{"formula": "CHCHO* dissociation into HCO* and CH* on Mo(321)", "xc": "r2SCAN+rVV10//rev-vdW-DF2", "remark": "not checked against measurements", "reaction energy (each species adsorbed separately) [eV]": -0.13}
{"formula": "isomerization of the cyclic adsorbate cyclo[C(CH₂CH₃)(O)CCCCH]* to ring-opened CH₃CH₂C(C)(O)CHCC* on Ru(10-15)", "xc": "r2SCAN+rVV10//rev-vdW-DF2", "remark": "not checked against measurements", "reaction energy (each species adsorbed separately) [eV]": -1.08}